PBEsol ΔSCF on HSE06 geometries predicts that a Ga atom (bonded to 4 O at 1.89 to 2.01 Å and 1 F at 1.95 Å; bonded to the added F; 1.1 Å into the amorphous In3GaZn2O8 from the interface) at an O vacancy with added 2 F (charge 0; 0.7 Å into the amorphous In3GaZn2O8 from the interface) in a stack of bilayer of a-Al₂O₃ on top of a-In₃GaZn₂O₈ (remark: atoms' shifts narrowly missed their lab check; one small model of the interface) has a Ga 2p core-level shift relative to the same atom in the defect-free structure of 0.28 eV, an initial-state contribution to the Ga 2p core-level shift relative to the same atom without the defect of 0.23 eV and a final-state relaxation contribution to the Ga 2p BE shift vs. the same atom with no defect of 0.05 eV.

r2SCAN ΔSCF predicts that a Ga atom (neighbours O at 1.85, 1.88, 1.94 and 1.95 Å; H at 1.77 Å; nearest metal Ga at 2.93 Å; 1.77 Å from the defect) at interstitial H (charge -1; as H on metal; nearest metals Ga at 1.8 Å, In at 2.1 Å, In at 2.3 Å, In at 3.0 Å and Ga at 3.3 Å) in amorphous In-Ga oxide (In:Ga = 1:1) (remark: not checked against measurements; a learned potential made the glass; usually not the lowest form at this charge; without the cell's charged background, about 0.2 eV higher per unit of positive charge) has a ΔEB(Ga 2p) with respect to the pristine-film Ga average of -0.45 eV.

HSE06 ΔSCF on r2SCAN geometries gives a Ga atom (neighbours O at 1.78, 1.86 and 1.89 Å; H at 1.53 Å; nearest metal Zn at 3.21 Å; 1.53 Å from the defect) at an O vacancy holding one H (charge -1; as H on metal; the missing O was bonded to 3 Ga; nearest metals Ga at 1.6 Å, Ga at 1.7 Å, Ga at 2.1 Å, Ga at 3.4 Å and Ga at 3.5 Å) in amorphous In-Ga-Zn oxide (In:Ga:Zn = 1:4:1) (remark: not checked against measurements; a learned potential made the glass; metals trap two of the electrons, and in HSE06 such forms are almost never as stable as charge +1; without the cell's charged background, about 0.2 eV higher per unit of positive charge) a ΔEB(Ga 2p) with respect to the pristine-film Ga average of -0.56 eV.

PBEsol ΔSCF on HSE06 geometries gives a Ga atom (bonded to 4 O at 1.81 to 1.91 Å; 3.8 Å from the defect's centre; 2.8 Å into the amorphous InGaZnO4 from the interface) at interstitial O (charge +2; 6.2 Å into the amorphous InGaZnO4 from the interface) in a stack of bilayer of a-SiO₂ on top of a-InGaZnO₄ (remark: atoms' shifts narrowly missed their lab check; one small model of the interface; includes a wider rearrangement of the stack; an unsure alignment; atoms move off their sites) a Ga 2p core-level shift relative to the same atom in the defect-free structure of 0.26 eV, an initial-state contribution to the Ga 2p core-level shift relative to the same atom without the defect of 0.28 eV and a final-state relaxation contribution to the Ga 2p BE shift vs. the same atom with no defect of -0.02 eV.

r2SCAN ΔSCF on HSE06 geometries gives a Ga atom (bonded to 4 O at 1.85 to 1.87 Å; 3.8 Å from the defect's centre; 3.6 Å into the amorphous In3GaZn2O8 from the interface) at an O vacancy with added 2 H (charge +2; 1.3 Å into the amorphous In3GaZn2O8 from the interface) in a stack of bilayer of a-HfO₂ on top of a-In₃GaZn₂O₈ (remark: atoms' shifts narrowly missed their lab check; one small model of the interface) a core-level shift (CLS) of Ga 2p from its mean binding energy inside the pristine (defect-free) amorphous In₃GaZn₂O₈ of 0.84 eV.

HSE06 ΔSCF on r2SCAN geometries gives a random atom in glassy Ga₂O₃ (non-defective) (remark: not checked against measurements; a learned potential made the glass) a Ga 2p XPS binding-energy shift from the element's mean in the defect-free film (16-site average) of 0.02 eV, a shift in Ga 2p core-electron binding energy (ΔCEBE) from the Ga average of the film without defects, minimum of 16 sites of -0.30 eV, a Ga 2p BE shift vs. the defect-free film's Ga mean (highest of 16 sites) of 0.39 eV, an intersite spread in the chemical shift of the Ga 2p photoelectron binding energy (1σ, 16 sites) of 0.20 eV, an average Ga 2p binding energy shift of the 8 Ga atoms coordinated by 4 O, with respect to the Ga average in the defect-free film of 0.16 eV and an average Ga 2p binding energy shift of the 7 Ga atoms coordinated by 5 O, with respect to the Ga average in the defect-free film of -0.11 eV.

HSE06 ΔSCF on r2SCAN geometries predicts that a Ga atom (with a share of the trapped electrons; neighbours O at 1.85, 1.88 and 1.90 Å; nearest metal Zn at 2.49 Å; 4.39 Å from the defect) at interstitial H (charge -1; as a hydroxyl; nearest metals Ga at 2.3 Å, Zn at 2.4 Å, Ga at 2.5 Å, Ga at 2.5 Å and Zn at 2.7 Å) in amorphous Ga-Zn oxide (Ga:Zn = 2:1) (remark: not checked against measurements; a learned potential made the glass; metals trap two of the electrons; includes a lasting rearrangement of the glass; without the cell's charged background, about 0.2 eV higher per unit of positive charge) has a ΔEB(Ga 2p) with respect to the pristine-film Ga average of -0.51 eV.

HSE06 ΔSCF gives a Ga atom (bonded to 1 H at 1.54 Å and 3 N at 1.96 to 2.01 Å; bonded to the added H; 0.6 Å into the GaN from the interface at the Ga face (0001) of GaN) at an O vacancy with added H (charge -1; 0.9 Å into the amorphous SiO2 from the interface at the Ga face (0001) of GaN) in a stack of SiO₂ on polar GaN surfaces (remark: atoms' shifts narrowly missed their lab check; one small model of the interface; atoms move off their sites) a Ga 2p core-level shift relative to the same atom in the defect-free structure of -1.70 eV.

HSE06 ΔSCF on r2SCAN geometries predicts that a Ga atom (with a share of the trapped electrons; neighbours O at 1.84, 1.91 and 1.91 Å; nearest metal In at 2.64 Å; 1.71 Å from the defect) at an O vacancy with one H 2.2 Å away (charge -1; as H on metal; the missing O was bonded to 1 In, 1 Ga and 1 Zn; the metals nearest to the vacant site are In at 1.6 Å, Ga at 1.7 Å, Zn at 2.5 Å, Zn at 2.7 Å and Ga at 3.7 Å) in glassy InGaZnO₄ (remark: not checked against measurements; a learned potential made the glass; metals trap two of the electrons, and in HSE06 such forms are almost never as stable as charge +1; without the cell's charged background, about 0.2 eV higher per unit of positive charge) has a ΔEB(Ga 2p) with respect to the pristine-film Ga average of -0.14 eV.

HSE06 ΔSCF on r2SCAN geometries gives a metal with a share of the trapped electrons at an O vacancy (charge 0) in Ga-Zn-O in the amorphous phase (Ga:Zn at. ratio 1:5) (remark: not checked against measurements; a learned potential made the glass) an average Ga 2p chemical shift at 17 gallium sites from the mean gallium binding energy in the defect-free film of -0.36 eV, a lowest Ga 2p binding energy shift among 17 Ga sites with respect to the Ga average in the defect-free film of -0.90 eV, a XPS binding-energy shift of Ga 2p from the gallium average in the defect-free film (highest value among 17 sites where the probed atom is Ga) of 0.08 eV and a Ga 2p XPS BE shift variability between sites where the probed atom is Ga (1 SD, n = 17) of 0.30 eV.

LAK ΔSCF on r2SCAN geometries gives the nearest metal to an H on metal at an O vacancy holding two H (charge 0) in In-Ga-O in the amorphous phase (In:Ga at. ratio 1:5) (remark: not checked against measurements; a learned potential made the glass; some sites include a lasting rearrangement of the glass) an average Ga 2p chemical shift at 16 gallium sites from the mean gallium binding energy in the defect-free film of -0.28 eV, a lowest Ga 2p binding energy shift among 16 Ga sites with respect to the Ga average in the defect-free film of -0.85 eV, a XPS binding-energy shift of Ga 2p from the gallium average in the defect-free film (highest value among 16 sites where the probed atom is Ga) of 0.28 eV, a Ga 2p XPS BE shift variability between sites where the probed atom is Ga (1 SD, n = 16) of 0.34 eV, a mean Ga 2p binding-energy shift of the 5 sites coordinated by 3 O and 1 H, referenced to the mean for Ga in the defect-free film of -0.16 eV and a mean Ga 2p binding-energy shift of the 10 sites coordinated by 4 O and 1 H, referenced to the mean for Ga in the defect-free film of -0.32 eV.

LAK ΔSCF on r2SCAN geometries predicts that a Ga atom (neighbours O at 1.84, 1.88 and 1.88 Å; H at 1.54 Å; nearest metal Ga at 2.96 Å; 1.54 Å from the defect) at an O vacancy holding one H (charge -1; as H on metal; the missing O was bonded to 1 In and 2 Ga; nearest metals Ga at 1.7 Å, In at 1.8 Å, Ga at 2.1 Å, Ga at 3.0 Å and Ga at 3.5 Å) in amorphous In-Ga-Zn-O (In:Ga:Zn = 2:3:1) (remark: not checked against measurements; a learned potential made the glass; the structure isn't a minimum in HSE06; metals trap two of the electrons, and in HSE06 such forms are almost never as stable as charge +1; includes a lasting rearrangement of the glass; without the cell's charged background, about 0.2 eV higher per unit of positive charge) has a ΔEB(Ga 2p) with respect to the pristine-film Ga average of 0.16 eV.

HSE06 ΔSCF on r2SCAN geometries gives a Ga atom (with a share of the trapped electrons; neighbours O at 1.92, 1.93 and 1.94 Å; nearest metal Zn at 2.56 Å; 1.55 Å from the defect) at an O vacancy (charge 0; the missing O was bonded to 2 Ga and 2 Zn; nearest metals Zn at 1.5 Å, Ga at 1.5 Å, Zn at 2.3 Å, Ga at 2.3 Å and Ga at 3.5 Å) in amorphous In-Ga-Zn oxide (In:Ga:Zn = 1:3:2) (remark: not checked against measurements; a learned potential made the glass) a ΔEB(Ga 2p) with respect to the pristine-film Ga average of -0.60 eV.

r2SCAN ΔSCF predicts that a Ga atom (with a share of the trapped electrons; neighbours O at 1.90, 1.91 and 1.94 Å; nearest metal Zn at 2.44 Å; 2.34 Å from the defect) at interstitial H (charge -1; as a hydroxyl; nearest metals Ga at 2.3 Å, Ga at 2.5 Å, Ga at 2.5 Å, Zn at 3.0 Å and Zn at 3.5 Å) in Ga-Zn-O in the amorphous phase (Ga:Zn at. ratio 1:2) (remark: not checked against measurements; a learned potential made the glass; metals trap two of the electrons, and in HSE06 such forms are almost never as stable as charge +1; without the cell's charged background, about 0.2 eV higher per unit of positive charge) has a ΔEB(Ga 2p) with respect to the pristine-film Ga average of -0.78 eV.

LAK ΔSCF on r2SCAN geometries gives a Ga atom (with a share of the trapped electrons; neighbours O at 1.88, 1.91 and 1.94 Å; nearest metal Ga at 2.76 Å; 1.49 Å from the defect) at an O vacancy with one H 2.4 Å away (charge -1; as H on metal; the missing O was bonded to 3 Ga; the metals nearest to the vacant site are Ga at 1.5 Å, Ga at 1.7 Å, Ga at 2.1 Å, Ga at 3.1 Å and Zn at 3.4 Å) in Ga-Zn-O in the amorphous phase (Ga:Zn at. ratio 5:1) (remark: not checked against measurements; a learned potential made the glass; metals trap two of the electrons; without the cell's charged background, about 0.2 eV higher per unit of positive charge) a ΔEB(Ga 2p) with respect to the pristine-film Ga average of -0.93 eV.

PBEsol ΔSCF on r2SCAN geometries gives the (S_N–Ga_Al) defect complex in w-aluminum nitride (charge -1, atom: Ga with 3 N at 2.06 to 2.08 Å, 1 S at 2.44 Å and 2 Al at 2.44 to 2.45 Å, part of the defect) (remark: such values missed their lab check, which had only other elements) a Ga 2p binding energy minus that of gallium substituting for aluminum in charge state 0 of -1.63 eV.

HSE06 ΔSCF predicts that a Ga atom (bonded to 4 N at 1.94 to 1.96 Å; 4.3 Å from the defect's centre; 5.9 Å into the Al0.25Ga0.75N from the interface at the metal face (0001) of Al0.25Ga0.75N) at interstitial H (charge +1; 3.9 Å into the Al0.25Ga0.75N from the interface at the metal face (0001) of Al0.25Ga0.75N) in a stack of Si₃N₄ on polar Al₀.₂₅Ga₀.₇₅N surfaces (remark: atoms' shifts narrowly missed their lab check; one small model of the interface) has a Ga 2p core-level shift relative to the same atom in the defect-free structure of 0.27 eV.

r2SCAN ΔSCF predicts that a random atom in amorphous In-Ga-Zn-O (In:Ga:Zn = 5:1:3) (non-defective) (remark: not checked against measurements; a learned potential made the glass) has a Ga 2p XPS binding-energy shift from the element's mean in the defect-free film (12-site average) of -0.08 eV, a shift in Ga 2p core-electron binding energy (ΔCEBE) from the Ga average of the film without defects, minimum of 12 sites of -0.52 eV, a Ga 2p BE shift vs. the defect-free film's Ga mean (highest of 12 sites) of 0.34 eV, an intersite spread in the chemical shift of the Ga 2p photoelectron binding energy (1σ, 12 sites) of 0.25 eV, an In 3d XPS binding-energy shift from the element's mean in the defect-free film (12-site average) of -0.05 eV and a shift in In 3d core-electron binding energy (ΔCEBE) from the In average of the film without defects, minimum of 12 sites of -0.39 eV.

r2SCAN ΔSCF on HSE06 geometries gives a Ga atom (bonded to 2 N at 1.97 to 2.00 Å, 1 O at 2.19 Å and 1 Al at 2.52 Å; 2.1 Å from the defect's centre; 0.6 Å into the GaN from the interface at the Ga face (0001) of GaN) at an N vacancy (charge +1; 1.5 Å into the GaN from the interface at the Ga face (0001) of GaN) in a stack of Al₂O₃ film on the GaN(0001) substrate (remark: atoms' shifts narrowly missed their lab check; one small model of the interface; the glass has partly ordered; includes a wider rearrangement of the stack; atoms move off their sites) a Ga 2p core-level shift relative to the same atom in the defect-free structure of 0.17 eV.

r2SCAN ΔSCF gives a Ga atom (neighbours O at 1.80, 1.84, 1.85 and 1.97 Å; nearest metal In at 3.10 Å) in amorphous In-Ga oxide (In:Ga = 2:1) (defect-free, quenched sample 5) (remark: not checked against measurements; a learned potential made the glass) a ΔEB(Ga 2p) with respect to the pristine-film Ga average of 0.04 eV.

LAK ΔSCF on r2SCAN geometries gives a Ga atom (with a share of the trapped electrons; neighbours O at 1.89, 1.92 and 1.92 Å; nearest metal Zn at 2.57 Å; 1.57 Å from the defect) at an O vacancy (charge 0; the missing O was bonded to 1 In, 1 Ga and 2 Zn; nearest metals Ga at 1.6 Å, Zn at 1.7 Å, In at 2.1 Å, Zn at 2.6 Å and Ga at 3.3 Å) in amorphous In-Ga-Zn oxide (In:Ga:Zn = 1:1:4) (remark: not checked against measurements; a learned potential made the glass) a ΔEB(Ga 2p) with respect to the pristine-film Ga average of -0.37 eV.

HSE06 ΔSCF on r2SCAN geometries gives a Ga atom (neighbours O at 1.79, 1.85, 1.86 and 1.90 Å; nearest metal In at 2.99 Å; 2.53 Å from the defect) at interstitial H (charge +1; as a hydroxyl; nearest metals Ga at 2.5 Å, In at 2.7 Å, Zn at 2.7 Å, Zn at 2.7 Å and Zn at 2.9 Å) in amorphous In-Ga-Zn-O (In:Ga:Zn = 1:1:2) (remark: not checked against measurements; a learned potential made the glass; without the cell's charged background, about 0.2 eV higher per unit of positive charge) a ΔEB(Ga 2p) with respect to the pristine-film Ga average of 0.44 eV.

PBEsol ΔSCF on HSE06 geometries gives a Ga atom (bonded to 5 O at 1.90 to 2.04 Å; 2.2 Å from the defect's centre; 2.3 Å into the β-Ga2O3 from the interface) at an O vacancy (charge +2; 0.8 Å into the β-Ga2O3 from the interface) in a stack of amorphous-Al₂O₃/β-Ga₂O₃(2̄01) stack (remark: atoms' shifts narrowly missed their lab check; one small model of the interface; the glass has partly ordered; includes a wider rearrangement of the stack) an EB shift of Ga 2p referenced to the mean line in β-Ga₂O₃ without the defect of 0.79 eV, an initial-state part of the Ga 2p shift (relative to the mean line inside the β-Ga2O3 without the defect) of 0.83 eV and a final-state (screening) part of the Ga 2p shift (relative to the mean line inside the β-Ga2O3 without the defect) of -0.04 eV.

HSE06 ΔSCF on r2SCAN geometries gives a Ga atom (neighbours O at 1.81, 1.84 and 1.90 Å; H at 1.59 Å; nearest metal Zn at 2.95 Å; 1.59 Å from the defect) at an O vacancy holding one H (charge -1; as H on metal; the missing O was bonded to 2 In and 1 Ga; nearest metals In at 1.8 Å, In at 1.8 Å, Ga at 2.1 Å, In at 3.1 Å and Ga at 3.2 Å) in amorphous In-Ga-Zn-O (In:Ga:Zn = 4:2:3) (remark: not checked against measurements; a learned potential made the glass; it may ionize in a larger cell; metals trap two of the electrons, and in HSE06 such forms are almost never as stable as charge +1; without the cell's charged background, about 0.2 eV higher per unit of positive charge) a ΔEB(Ga 2p) with respect to the pristine-film Ga average of 0.17 eV.